First-principles data

Calculations on monoclinic Fe₂Pd₆Au (space group C2/m, #12) with r²SCAN yield an elastic stiffness C46 of -0.3 GPa.
Calculations on tetragonal SrGe₃ (space group I4/mmm, #139) with r²SCAN yield an elastic stiffness C11 of 103 GPa, an elastic stiffness C12 of 17.9 GPa, an elastic stiffness C13 of 26.5 GPa, an elastic stiffness C33 of 104 GPa, an elastic stiffness C44 of 28.5 GPa and an elastic stiffness C66 of 37.4 GPa.
Calculations on monoclinic FeRh₂Se₄ (space group Cm, #8) with r²SCAN yield an elastic stiffness C11 of 139 GPa, an elastic stiffness C12 of 72.1 GPa, an elastic stiffness C13 of 53.7 GPa, an elastic stiffness C22 of 156 GPa, an elastic stiffness C23 of 65.2 GPa and an elastic stiffness C33 of 164 GPa.
Calculations on hexagonal Ba₂Sr₃In₅Sn (space group P6̄m2, #187) with r²SCAN yield an elastic stiffness C11 of 52.4 GPa, an elastic stiffness C12 of 24.0 GPa, an elastic stiffness C13 of 17.5 GPa, an elastic stiffness C33 of 68.0 GPa and an elastic stiffness C44 of 17.3 GPa.
With r2SCAN+U, we obtain for triclinic Co(SO₄)₂ (space group P1, #1) an elastic stiffness C24 of -1.5 GPa, an elastic stiffness C25 of -6.1 GPa, an elastic stiffness C26 of -1.2 GPa, an elastic stiffness C34 of 7.4 GPa, an elastic stiffness C35 of -4.6 GPa and an elastic stiffness C36 of -2.7 GPa.
Calculations on C2H5IN6PbS (space group P21/c) with r2SCAN+rVV10 yield an elastic stiffness C44 of 4.0 GPa, an elastic stiffness C55 of 9.1 GPa, an elastic stiffness C66 of 7.7 GPa, an elastic stiffness C15 of -5.5 GPa, an elastic stiffness C25 of -1.8 GPa and an elastic stiffness C35 of 3.8 GPa.
Calculations on Y2MgIrO6 (space group P21/c) with r²SCAN yield an elastic stiffness C11 of 258 GPa, an elastic stiffness C12 of 167 GPa, an elastic stiffness C13 of 108 GPa, an elastic stiffness C22 of 313 GPa, an elastic stiffness C23 of 130 GPa and an elastic stiffness C33 of 272 GPa.
Calculations on orthorhombic Bi₂OS₂ (space group Cmc2₁, #36) with r²SCAN yield an elastic stiffness C11 of 111 GPa, an elastic stiffness C12 of 32.5 GPa, an elastic stiffness C13 of 26.8 GPa, an elastic stiffness C22 of 69.1 GPa, an elastic stiffness C23 of 42.3 GPa and an elastic stiffness C33 of 52.1 GPa.
With r²SCAN, we obtain for Sc3Mg3In2 (space group Pm) an elastic stiffness C46 of 18.8 GPa.
Calculations on monoclinic La₄GeSbTe₂ (space group P2/m, #10) with r2SCAN+rVV10 yield an elastic stiffness C46 of 20.5 GPa.
With r2SCAN+rVV10, we obtain for orthorhombic C₃H₁₀CdCl₃N (space group Pnma, #62) an elastic stiffness C11 of 25.5 GPa, an elastic stiffness C12 of 9.0 GPa, an elastic stiffness C13 of 9.0 GPa, an elastic stiffness C22 of 38.8 GPa, an elastic stiffness C23 of 9.8 GPa and an elastic stiffness C33 of 25.1 GPa.
Calculations on monoclinic MnPd₆Au₂ (space group C2/m, #12) with r²SCAN yield an elastic stiffness C46 of -1.0 GPa.
With r2SCAN+U, we obtain for monoclinic BaSr₂VF₈ (space group P2/m, #10) an elastic stiffness C44 of 28.4 GPa, an elastic stiffness C55 of 28.6 GPa, an elastic stiffness C66 of 30.3 GPa, an elastic stiffness C15 of -5.6 GPa, an elastic stiffness C25 of 2.3 GPa and an elastic stiffness C35 of -2.1 GPa.
With r²SCAN, we obtain for orthorhombic Fe₂CoAl (space group Pmmm, #47) an elastic stiffness C11 of 192 GPa, an elastic stiffness C12 of 151 GPa, an elastic stiffness C13 of 130 GPa, an elastic stiffness C22 of 349 GPa, an elastic stiffness C23 of 24.3 GPa and an elastic stiffness C33 of 312 GPa.
Calculations on Sc2Mn2Ga2C (space group C2/m) with r²SCAN yield an elastic stiffness C46 of -1.0 GPa.
With r²SCAN, we obtain for rhombohedral CuSi₆₄ (space group R3̄m, #166) an elastic stiffness C11 of 183 GPa, an elastic stiffness C12 of 58.1 GPa, an elastic stiffness C13 of 49.9 GPa, an elastic stiffness C33 of 191 GPa, an elastic stiffness C44 of 51.8 GPa and an elastic stiffness C14 of -12.4 GPa.